First-principles data

## hydrogenated amorphous SiCN with 39 atomic percent hydrogen (simulated as Si36N22C28H54), reaction Si-C + NH3 → Si-NH2 + H-C of one molecule with one Si-C bond, initial state with the molecule next to the bond, one site chosen for a low-lying TS, bond length 1.92 Å, attacked Si neighbors: 2 N + 2 C, leaving C neighbors: 1 H + 3 Si, angles to the bond: 93°, 102°, 146°
r2SCAN+rVV10 results
remark: the glass is a bond-switching model
Si–C distance (attacked atom to leaving atom): 1.93 Å
distance from the molecule-derived N to the attacked Si site: 4.18 Å
distance between the attacking molecule's nitrogen and the transferring hydrogen: 1.02 Å
C(leaving)–H(transferred) distance: 5.37 Å